First-principles data

formula  symmetry  system  functional  theoretical bandgap energy [eV]
RhCoTa  C2/m, monoclinic  -1.5% biaxial strain in the (001) plane  r²SCAN  0.00